{"compound": "c-boron nitride", "system": "phosphorus interstitial defect, charge +1, no free-carrier scattering, 1e20 defects/cm³", "method": "r2SCAN + T-matrix and Boltzmann transport", "remark": "this method missed its lab check on dopants that give free carriers; the defect's scattering is probably a little low", "average phonon-defect scattering rate at 3 THz [ns⁻¹]": 4.8, "average phonon-defect scattering rate at 4 THz [ns⁻¹]": 26, "average phonon-defect scattering rate at 6 THz [ns⁻¹]": 390, "average phonon-defect scattering rate at 8 THz [ns⁻¹]": 160, "average phonon-defect scattering rate at 12 THz [ns⁻¹]": 220, "average phonon-defect scattering rate at 16 THz [ns⁻¹]": 210}
{"compound": "cubic diamond (carbon)", "system": "molybdenum interstitial defect, neutral, 1e20 defects/cm³", "method": "r2SCAN + T-matrix and Boltzmann transport", "remark": "this method missed its lab check", "average phonon-defect scattering rate at 4 THz [ns⁻¹]": 5.4, "average phonon-defect scattering rate at 6 THz [ns⁻¹]": 110, "average phonon-defect scattering rate at 8 THz [ns⁻¹]": 680, "average phonon-defect scattering rate at 12 THz [ns⁻¹]": 100, "average phonon-defect scattering rate at 16 THz [ns⁻¹]": 180, "average phonon-defect scattering rate at 24 THz [ns⁻¹]": 170}
{"compound": "cubic boron monoarsenide", "space_group": "F-43m, #216", "system": "vacancy on As's site, charge +1, no free-carrier scattering, 1e20 defects/cm³", "method": "PBEsol (partly with r2SCAN force constants) + T-matrix and Boltzmann transport", "remark": "the same calculation in r2SCAN missed its lab check on dopants that give free carriers; from a small supercell, whose images affect the defect strongly; a lower structure may have been missed; this charge state may not be the stable one", "average phonon-defect scattering rate at 1.5 THz [ns⁻¹]": 1.8, "average phonon-defect scattering rate at 2 THz [ns⁻¹]": 6.1, "average phonon-defect scattering rate at 3 THz [ns⁻¹]": 39, "average phonon-defect scattering rate at 4 THz [ns⁻¹]": 110, "average phonon-defect scattering rate at 6 THz [ns⁻¹]": 100, "average phonon-defect scattering rate at 8 THz [ns⁻¹]": 88}
{"compound": "m-zirconium oxide", "system": "vacancy on Zr's site, charge -4, no free-carrier scattering, 1e20 defects/cm³", "method": "PBEsol (partly with r2SCAN force constants) + T-matrix and Boltzmann transport", "remark": "the same calculation in r2SCAN missed its lab check on dopants that give free carriers; the defect's scattering is probably a little low; the change in the bonds probably reaches beyond the atoms calculated; the host's anharmonic force constants fit less well than usual; a lower structure may have been missed; this charge state may not be the stable one", "average phonon-defect scattering rate at 1.5 THz [ns⁻¹]": 36, "average phonon-defect scattering rate at 2 THz [ns⁻¹]": 140, "average phonon-defect scattering rate at 3 THz [ns⁻¹]": 240, "average phonon-defect scattering rate at 4 THz [ns⁻¹]": 200, "average phonon-defect scattering rate at 6 THz [ns⁻¹]": 220, "average phonon-defect scattering rate at 8 THz [ns⁻¹]": 220}
{"compound": "wurtzite aluminium nitride", "space_group": "P63mc, #186", "system": "palladium-on-aluminum substitution, neutral, 3 unpaired electrons, 1e20 defects/cm³", "method": "r2SCAN + T-matrix and Boltzmann transport", "remark": "this method missed its lab check; leaves out scattering by the defect's spin or reorientation", "average phonon-defect scattering rate at 2 THz [ns⁻¹]": 3.5, "average phonon-defect scattering rate at 3 THz [ns⁻¹]": 250, "average phonon-defect scattering rate at 4 THz [ns⁻¹]": 170, "average phonon-defect scattering rate at 6 THz [ns⁻¹]": 56, "average phonon-defect scattering rate at 8 THz [ns⁻¹]": 83, "average phonon-defect scattering rate at 12 THz [ns⁻¹]": 100}
{"compound": "zinc-blende GeSi", "space_group": "F-43m", "system": "V on Si's site, ordered model, charge -1, 2 unpaired electrons, no free-carrier scattering, 1e20 defects/cm³", "method": "HSE06 (partly with r2SCAN force constants) + T-matrix and Boltzmann transport", "remark": "the same calculation in r2SCAN missed its lab check on dopants that give free carriers; leaves out scattering by the defect's spin or reorientation; from a small supercell, whose images affect the defect strongly; the real, disordered material conducts heat much less well", "average phonon-defect scattering rate at 0.5 THz [ns⁻¹]": 0.031, "average phonon-defect scattering rate at 1 THz [ns⁻¹]": 0.55, "average phonon-defect scattering rate at 1.5 THz [ns⁻¹]": 3.7, "average phonon-defect scattering rate at 2 THz [ns⁻¹]": 26, "average phonon-defect scattering rate at 3 THz [ns⁻¹]": 140, "average phonon-defect scattering rate at 4 THz [ns⁻¹]": 76}
{"compound": "sapphire (aluminium oxide)", "system": "strontium-on-aluminum substitution, charge -1, Sr relaxed off the site, no free-carrier scattering, 1e20 defects/cm³", "method": "PBEsol (partly with r2SCAN force constants) + T-matrix and Boltzmann transport", "remark": "the same calculation in r2SCAN missed its lab check on dopants that give free carriers; the defect's scattering is probably a little low", "average phonon-defect scattering rate at 2 THz [ns⁻¹]": 1.6, "average phonon-defect scattering rate at 3 THz [ns⁻¹]": 27, "average phonon-defect scattering rate at 4 THz [ns⁻¹]": 160, "average phonon-defect scattering rate at 6 THz [ns⁻¹]": 130, "average phonon-defect scattering rate at 8 THz [ns⁻¹]": 140, "average phonon-defect scattering rate at 12 THz [ns⁻¹]": 210}
{"compound": "β-carborundum", "system": "potassium-on-carbon substitution, charge +3, no free-carrier scattering, 1e20 defects/cm³", "method": "HSE06 (partly with r2SCAN force constants) + T-matrix and Boltzmann transport", "remark": "the same calculation in r2SCAN missed its lab check on dopants that give free carriers; the defect's scattering is probably a little low; from a small supercell, whose images affect the defect strongly", "average phonon-defect scattering rate at 2 THz [ns⁻¹]": 1.1, "average phonon-defect scattering rate at 3 THz [ns⁻¹]": 220, "average phonon-defect scattering rate at 4 THz [ns⁻¹]": 43, "average phonon-defect scattering rate at 6 THz [ns⁻¹]": 44, "average phonon-defect scattering rate at 8 THz [ns⁻¹]": 150, "average phonon-defect scattering rate at 12 THz [ns⁻¹]": 160}
{"compound": "alpha-beryllium monoxide", "system": "chromium-on-beryllium substitution, charge -1, 5 unpaired electrons, no free-carrier scattering, 1e20 defects/cm³", "method": "PBEsol (partly with r2SCAN force constants) + T-matrix and Boltzmann transport", "remark": "the same calculation in r2SCAN missed its lab check on dopants that give free carriers; the defect's scattering is probably a little low; leaves out scattering by the defect's spin or reorientation", "average phonon-defect scattering rate at 3 THz [ns⁻¹]": 11, "average phonon-defect scattering rate at 4 THz [ns⁻¹]": 430, "average phonon-defect scattering rate at 6 THz [ns⁻¹]": 58, "average phonon-defect scattering rate at 8 THz [ns⁻¹]": 70, "average phonon-defect scattering rate at 12 THz [ns⁻¹]": 130, "average phonon-defect scattering rate at 16 THz [ns⁻¹]": 150}
{"compound": "zinc-blende gallium monoarsenide", "space_group": "F-43m, #216", "system": "lithium interstitial defect, charge +1, no free-carrier scattering, 1e20 defects/cm³", "method": "PBEsol (partly with r2SCAN force constants) + T-matrix and Boltzmann transport", "remark": "the same calculation in r2SCAN missed its lab check on dopants that give free carriers; the defect's scattering is probably a little low", "average phonon-defect scattering rate at 0.5 THz [ns⁻¹]": 0.0034, "average phonon-defect scattering rate at 1 THz [ns⁻¹]": 0.090, "average phonon-defect scattering rate at 1.5 THz [ns⁻¹]": 1.2, "average phonon-defect scattering rate at 2 THz [ns⁻¹]": 13, "average phonon-defect scattering rate at 3 THz [ns⁻¹]": 40, "average phonon-defect scattering rate at 4 THz [ns⁻¹]": 8.3}
{"compound": "beta-Si3N4", "space_group": "P63/m", "system": "As on N's site, 6h N site, charge +2, As relaxed off the site, like an interstitial beside a vacancy, no free-carrier scattering, 1e20 defects/cm³", "method": "PBEsol (partly with r2SCAN force constants) + T-matrix and Boltzmann transport", "remark": "the same calculation in r2SCAN missed its lab check on dopants that give free carriers; the defect's scattering is probably a little low; this method makes the pure crystal's conductivity far too high", "average phonon-defect scattering rate at 2 THz [ns⁻¹]": 16, "average phonon-defect scattering rate at 3 THz [ns⁻¹]": 310, "average phonon-defect scattering rate at 4 THz [ns⁻¹]": 340, "average phonon-defect scattering rate at 6 THz [ns⁻¹]": 200, "average phonon-defect scattering rate at 8 THz [ns⁻¹]": 180, "average phonon-defect scattering rate at 12 THz [ns⁻¹]": 180}
{"compound": "MgO", "space_group": "Fm-3m", "system": "C on Mg's site, charge +2, C relaxed off the site, no free-carrier scattering, 1e20 defects/cm³", "method": "r2SCAN + T-matrix and Boltzmann transport", "remark": "this method missed its lab check on dopants that give free carriers; the defect's scattering is probably a little low", "average phonon-defect scattering rate at 2 THz [ns⁻¹]": 3.8, "average phonon-defect scattering rate at 3 THz [ns⁻¹]": 16, "average phonon-defect scattering rate at 4 THz [ns⁻¹]": 39, "average phonon-defect scattering rate at 6 THz [ns⁻¹]": 220, "average phonon-defect scattering rate at 8 THz [ns⁻¹]": 250, "average phonon-defect scattering rate at 12 THz [ns⁻¹]": 270}
{"compound": "wurtzite zinc monoxide", "space_group": "P63mc, #186", "system": "arsenic-on-oxygen substitution, charge -1, no free-carrier scattering, 1e20 defects/cm³", "method": "r2SCAN + T-matrix and Boltzmann transport", "remark": "this method missed its lab check on dopants that give free carriers; the defect's scattering is probably a little low; the longest shear waves are probably too slow", "average phonon-defect scattering rate at 0.5 THz [ns⁻¹]": 0.074, "average phonon-defect scattering rate at 1 THz [ns⁻¹]": 1.7}
{"compound": "zinc-blende gallium monophosphide", "space_group": "F-43m, #216", "system": "oxygen interstitial defect, neutral, 1e20 defects/cm³", "method": "r2SCAN + T-matrix and Boltzmann transport", "remark": "this method missed its lab check; rough, as an atom is too loosely held to be harmonic", "average phonon-defect scattering rate at 0.5 THz [ns⁻¹]": 0.0031, "average phonon-defect scattering rate at 1 THz [ns⁻¹]": 11, "average phonon-defect scattering rate at 1.5 THz [ns⁻¹]": 1.4, "average phonon-defect scattering rate at 2 THz [ns⁻¹]": 6.2, "average phonon-defect scattering rate at 3 THz [ns⁻¹]": 42}
{"compound": "B3 aluminium arsenide", "system": "magnesium-on-aluminum substitution, charge -1, no free-carrier scattering, 1e20 defects/cm³", "method": "PBEsol (partly with r2SCAN force constants) + T-matrix and Boltzmann transport", "remark": "the same calculation in r2SCAN missed its lab check on dopants that give free carriers; the defect's scattering is probably a little low", "average phonon-defect scattering rate at 0.5 THz [ns⁻¹]": 0.013, "average phonon-defect scattering rate at 1 THz [ns⁻¹]": 0.25, "average phonon-defect scattering rate at 1.5 THz [ns⁻¹]": 2.3, "average phonon-defect scattering rate at 2 THz [ns⁻¹]": 43, "average phonon-defect scattering rate at 3 THz [ns⁻¹]": 40, "average phonon-defect scattering rate at 4 THz [ns⁻¹]": 31}
{"compound": "wurtzite indium mononitride", "space_group": "P63mc, #186", "system": "phosphorus-on-nitrogen substitution, neutral, 1e20 defects/cm³", "method": "PBEsol (partly with r2SCAN force constants) + T-matrix and Boltzmann transport", "remark": "the same calculation in r2SCAN missed its lab check; the host's gap nearly or wholly closes in this functional", "average phonon-defect scattering rate at 0.5 THz [ns⁻¹]": 0.013, "average phonon-defect scattering rate at 1 THz [ns⁻¹]": 0.33, "average phonon-defect scattering rate at 1.5 THz [ns⁻¹]": 4.0, "average phonon-defect scattering rate at 2 THz [ns⁻¹]": 56, "average phonon-defect scattering rate at 3 THz [ns⁻¹]": 45, "average phonon-defect scattering rate at 4 THz [ns⁻¹]": 33}
{"compound": "zinc-blende indium monoarsenide", "system": "scandium-on-indium substitution, neutral, 1e20 defects/cm³", "method": "HSE06 (partly with r2SCAN force constants) + T-matrix and Boltzmann transport", "remark": "the same calculation in r2SCAN missed its lab check", "average phonon-defect scattering rate at 0.5 THz [ns⁻¹]": 0.13, "average phonon-defect scattering rate at 1 THz [ns⁻¹]": 3.5, "average phonon-defect scattering rate at 1.5 THz [ns⁻¹]": 28, "average phonon-defect scattering rate at 2 THz [ns⁻¹]": 47}
{"compound": "monoclinic gallia", "system": "hydrogen interstitial defect, charge +1, no free-carrier scattering, 1e20 defects/cm³", "method": "HSE06 (partly with r2SCAN force constants) + T-matrix and Boltzmann transport", "remark": "the same calculation in r2SCAN missed its lab check on dopants that give free carriers; the defect's scattering is probably a little low; the longest shear waves are probably too slow", "average phonon-defect scattering rate at 1 THz [ns⁻¹]": 0.066}
{"compound": "diamond cubic Si", "space_group": "Fd-3m", "system": "Br on Si's site, charge +1, no free-carrier scattering, 1e20 defects/cm³", "method": "PBEsol (partly with r2SCAN force constants) + T-matrix and Boltzmann transport", "remark": "the same calculation in r2SCAN missed its lab check on dopants that give free carriers; rough, as its electronic state depends on the k-points", "average phonon-defect scattering rate at 1 THz [ns⁻¹]": 0.80, "average phonon-defect scattering rate at 1.5 THz [ns⁻¹]": 7.0, "average phonon-defect scattering rate at 2 THz [ns⁻¹]": 310, "average phonon-defect scattering rate at 3 THz [ns⁻¹]": 140, "average phonon-defect scattering rate at 4 THz [ns⁻¹]": 150, "average phonon-defect scattering rate at 6 THz [ns⁻¹]": 120}
{"compound": "B3 aluminium antimonide", "system": "phosphorus-on-aluminum substitution, neutral, 1e20 defects/cm³", "method": "r2SCAN + T-matrix and Boltzmann transport", "remark": "this method missed its lab check", "average phonon-defect scattering rate at 0.5 THz [ns⁻¹]": 0.48, "average phonon-defect scattering rate at 1 THz [ns⁻¹]": 15, "average phonon-defect scattering rate at 1.5 THz [ns⁻¹]": 190, "average phonon-defect scattering rate at 2 THz [ns⁻¹]": 70, "average phonon-defect scattering rate at 3 THz [ns⁻¹]": 46}
{"compound": "rhombohedral IGZO", "space_group": "R3m, #160", "system": "chromium-on-gallium substitution, ordered model, charge +1, 2 unpaired electrons, no free-carrier scattering, 1e20 defects/cm³", "method": "r2SCAN + T-matrix and Boltzmann transport", "remark": "this method missed its lab check on dopants that give free carriers; the defect's scattering is probably a little low; leaves out scattering by the defect's spin or reorientation; the real, disordered material conducts heat much less well", "average phonon-defect scattering rate at 0.5 THz [ns⁻¹]": 0.0050, "average phonon-defect scattering rate at 1 THz [ns⁻¹]": 0.064, "average phonon-defect scattering rate at 1.5 THz [ns⁻¹]": 0.29, "average phonon-defect scattering rate at 2 THz [ns⁻¹]": 1.1, "average phonon-defect scattering rate at 3 THz [ns⁻¹]": 18, "average phonon-defect scattering rate at 4 THz [ns⁻¹]": 10}
{"compound": "rutile tin(IV) oxide", "space_group": "P42/mnm, #136", "system": "zinc-on-tin substitution, charge -2, no free-carrier scattering, 1e20 defects/cm³", "method": "PBEsol (partly with r2SCAN force constants) + T-matrix and Boltzmann transport", "remark": "the same calculation in r2SCAN missed its lab check on dopants that give free carriers; the defect's scattering is probably a little low; the change in the bonds probably reaches beyond the atoms calculated", "average phonon-defect scattering rate at 1.5 THz [ns⁻¹]": 1.0, "average phonon-defect scattering rate at 2 THz [ns⁻¹]": 3.1, "average phonon-defect scattering rate at 3 THz [ns⁻¹]": 31, "average phonon-defect scattering rate at 4 THz [ns⁻¹]": 32, "average phonon-defect scattering rate at 6 THz [ns⁻¹]": 75, "average phonon-defect scattering rate at 8 THz [ns⁻¹]": 68}
{"compound": "rutile germanium oxide", "space_group": "P42/mnm, #136", "system": "vacancy on O's site, charge +2, no free-carrier scattering, 1e20 defects/cm³", "method": "r2SCAN + T-matrix and Boltzmann transport", "remark": "this method missed its lab check on dopants that give free carriers; the defect's scattering is probably a little low; a lower structure may have been missed; this charge state may not be the stable one", "average phonon-defect scattering rate at 1.5 THz [ns⁻¹]": 0.54, "average phonon-defect scattering rate at 2 THz [ns⁻¹]": 1.9, "average phonon-defect scattering rate at 3 THz [ns⁻¹]": 12, "average phonon-defect scattering rate at 4 THz [ns⁻¹]": 55, "average phonon-defect scattering rate at 6 THz [ns⁻¹]": 51, "average phonon-defect scattering rate at 8 THz [ns⁻¹]": 93}
{"compound": "zinc-blende BP", "space_group": "F-43m", "system": "Co on B's site, charge +1, 1 unpaired electron, no free-carrier scattering, 1e20 defects/cm³", "method": "HSE06 (partly with r2SCAN force constants) + T-matrix and Boltzmann transport", "remark": "the same calculation in r2SCAN missed its lab check on dopants that give free carriers; leaves out scattering by the defect's spin or reorientation; rough, as its spin state depends on the k-points", "average phonon-defect scattering rate at 1.5 THz [ns⁻¹]": 2.4, "average phonon-defect scattering rate at 2 THz [ns⁻¹]": 12, "average phonon-defect scattering rate at 3 THz [ns⁻¹]": 670, "average phonon-defect scattering rate at 4 THz [ns⁻¹]": 150, "average phonon-defect scattering rate at 6 THz [ns⁻¹]": 240, "average phonon-defect scattering rate at 8 THz [ns⁻¹]": 160}
{"compound": "bixbyite indium sesquioxide", "space_group": "Ia-3, #206", "system": "iron-on-indium substitution, S6-symmetric In site, charge +2, 3 unpaired electrons, no free-carrier scattering, 1e20 defects/cm³", "method": "HSE06 (partly with r2SCAN force constants) + T-matrix and Boltzmann transport", "remark": "the same calculation in r2SCAN missed its lab check on dopants that give free carriers; the defect's scattering is probably a little low; leaves out scattering by the defect's spin or reorientation; the change in the bonds probably reaches beyond the atoms calculated", "average phonon-defect scattering rate at 0.5 THz [ns⁻¹]": 0.041, "average phonon-defect scattering rate at 1 THz [ns⁻¹]": 0.57, "average phonon-defect scattering rate at 1.5 THz [ns⁻¹]": 2.5, "average phonon-defect scattering rate at 2 THz [ns⁻¹]": 7.1, "average phonon-defect scattering rate at 3 THz [ns⁻¹]": 49, "average phonon-defect scattering rate at 4 THz [ns⁻¹]": 91}
{"compound": "germanium-I", "system": "ruthenium at a substitutional site, neutral, 1e20 defects/cm³", "method": "PBEsol (partly with r2SCAN force constants) + T-matrix and Boltzmann transport", "remark": "the same calculation in r2SCAN missed its lab check; from a small supercell, whose images affect the defect strongly; the host's gap nearly or wholly closes in this functional; sensitive to a small gap between the defect's levels", "average phonon-defect scattering rate at 0.5 THz [ns⁻¹]": 0.022, "average phonon-defect scattering rate at 1 THz [ns⁻¹]": 0.48, "average phonon-defect scattering rate at 1.5 THz [ns⁻¹]": 7.2, "average phonon-defect scattering rate at 2 THz [ns⁻¹]": 59, "average phonon-defect scattering rate at 3 THz [ns⁻¹]": 56, "average phonon-defect scattering rate at 4 THz [ns⁻¹]": 6.3}
{"compound": "zinc-blende AlP", "space_group": "F-43m", "system": "As on Al's site, charge +2, no free-carrier scattering, 1e20 defects/cm³", "method": "r2SCAN + T-matrix and Boltzmann transport", "remark": "this method missed its lab check on dopants that give free carriers; the defect's scattering is probably a little low", "average phonon-defect scattering rate at 1 THz [ns⁻¹]": 0.13, "average phonon-defect scattering rate at 1.5 THz [ns⁻¹]": 0.81, "average phonon-defect scattering rate at 2 THz [ns⁻¹]": 3.2, "average phonon-defect scattering rate at 3 THz [ns⁻¹]": 30, "average phonon-defect scattering rate at 4 THz [ns⁻¹]": 74, "average phonon-defect scattering rate at 6 THz [ns⁻¹]": 45}